CaLaIrGe2 in C2/m / DFT-r2SCAN / mean Bader atomic volume of calcium: 13.9 Å³ / mean Bader atomic volume of lanthanum: 23.7 Å³ / mean Bader atomic volume of iridium: 26.9 Å³ / mean Bader atomic volume of germanium: 24.7 Å³